Calculations on AlCr₂N₃ (P-3m1) (compare: mixture) with DFT-LDA yield a DFT-LDA atomic volume of 8.10 Å³ per atom, an E_f (LDA) of -0.989 eV per atom and a LDA max. site moment of 1.73 μ_B.
Calculations on the (110) surface of Mn3Fe8Si5 (Pm-3m) (slab: large) with learned potential, on a structure that it relaxed and DFT didn't yield a ML-potential ΔE_ads(COOH) on the ML-relaxed, not DFT-relaxed, structure of -1.43 eV, a ML-potential ΔE_ads(HCOO) on the ML-relaxed, not DFT-relaxed, structure of -1.71 eV and an E_ads(COOH) − E_ads(HCOO) (MLIP energies, MLIP-relaxed geometry, no DFT relaxation) of 0.28 eV.
With r2SCAN meta-GGA, we obtain for K₂Si₄O₉ (P-1) a formation energy from the elements of -2.84 eV per atom. Experiment gives it a formation enthalpy of -4315.8 kJ/mol (triclinic, 298 K).
Calculations on Cu16ZnGa6TiB8S32 (P-4) with r2SCANh yield a computed fundamental gap including spin–orbit effects of 1.16 eV, a theoretical density of 4.24 g/cc and an energy above the lowest-energy combination of other phases of 17 meV per atom.